{"formula": "ordered In0.5Ga0.5As0.75P0.25", "sg": "Pm", "xc": "PET-OMat-S (machine-learned potential)", "E_mix (ref. InGaP2 and InGaAs2, both Pmc21) [meV atom⁻¹]": 0.484}